First-principles data

Within HSE06+D3(BJ), rhombohedral ThOHF [R3̄m] is found to have a compression modulus of 70 GPa.
tetragonal VRuHfSi₂ [I4̄m2] was studied in HISS (remark: doubtful), where its compression modulus equals 192 GPa.
HfW2VC4 [I4/mmm] was studied in PBEsol, where its compression modulus equals 336 GPa.
Within PET-OMat-S (machine-learned potential), orthorhombic MnSr₂O₃ [Immm] is found to have a compression modulus of 86 GPa.
Be2Cd2HgS5 [R3m] was studied in PBEsol, where its compression modulus equals 67 GPa.
half-Heusler CoVGe was studied in PET-OMat-S (machine-learned potential), where its compression modulus equals 164 GPa.
monoclinic PtTa₅ [C2/m] was studied in PBEsol, where its compression modulus equals 230 GPa.
ZrPtSe3Te [P3m1] was studied in HSE06+D3(BJ), where its compression modulus equals 49 GPa.
tetragonal Sc₃CuAs₂Te₂ [P4̄m2] was studied in SevenNet-l3i5 (machine-learned potential), where its compression modulus equals 43 GPa.
Within WC, rhombohedral PtCdH₆ [R3̄] is found to have a compression modulus of 38 GPa.
orthorhombic VTa₂CN₂ [Ama2] was studied in SevenNet-l3i5 (machine-learned potential), where its compression modulus equals 290 GPa.
orthorhombic NbAl₃O₇ [Cmcm] was studied in SevenNet-l3i5 (machine-learned potential), where its compression modulus equals 90 GPa.
Ti8CN [Fm-3m] was studied in PBEsol, where its compression modulus equals 164 GPa.
ScRh2PtB [P4/mmm] was studied in PET-OMat-S (machine-learned potential), where its compression modulus equals 195 GPa.
Within HSE06, Ga3AlP2Sb2 [P3m1] is found to have a compression modulus of 66 GPa.
Within SevenNet-0 (machine-learned potential), monoclinic Mo₂NbTa [C2/m] is found to have a compression modulus of 225 GPa.
Within HSE06, orthorhombic Pt₂BaP₄ [Immm] is found to have a compression modulus of 116 GPa.
Within r2SCAN+D3(BJ), Sr2K3TlO4 [Cm] is found to have a compression modulus of 29 GPa.
Within PBEsol, monoclinic SrSiNb₂O₈ [C2/m] is found to have a compression modulus of 54 GPa.
tetragonal Zn₄Hg₃Te₇ [I4̄m2] was studied in PET-OMAD-S (machine-learned potential), where its compression modulus equals 45 GPa.
Within Stillinger-Weber (force field), monoclinic Zn₆S₃Te₂Se [C2] is found to have a compression modulus of 83 GPa.
trigonal AlW₂ [P3̄m1] was studied in EAM (force field), where its compression modulus equals 207 GPa.
trigonal Ga₃InSb₄ [P3m1] was studied in PET-MAD-S 1.6 (machine-learned potential), where its compression modulus equals 46 GPa.
Within EAM (force field), rhombohedral Mo₃W₄ [R3m] is found to have a compression modulus of 294 GPa.
Within PET-OMat-S (machine-learned potential), rhombohedral NiPt₃Ti₄Ge₄ [R3m] is found to have a compression modulus of 148 GPa.
Within PBEsol, tetragonal VTa₂C₂Si [I4mm] is found to have a compression modulus of 212 GPa.
rhombohedral Lu₂SiSe [R3̄m] was studied in PBEsol, where its compression modulus equals 75 GPa.
Within PBEsol, trigonal ZrNaCsF₆ [P312] is found to have a compression modulus of 19 GPa.
Within PBEsol, tetragonal Ti₂PbSnO₆ [I4mm] is found to have a compression modulus of 72 GPa.
trigonal Zr₅NbC₆ [P3̄m1] was studied in PBEsol, where its compression modulus equals 250 GPa.
tetragonal Hg₅S₃Te₂ [I4̄m2] was studied in PET-MAD-S 1.6 (machine-learned potential), where its compression modulus equals 47 GPa.
Within HSE06, tetragonal Cu₂BaP₄ [I4/mmm] is found to have a compression modulus of 79 GPa.